DFT results

| Compound | Space group | Functional | Calculated least direct gap [eV] |
|---|---|---|---|
| SrLiSb | P6$_3$/mmc, No. 194 | HSE06 hybrid DFT | 1.82 |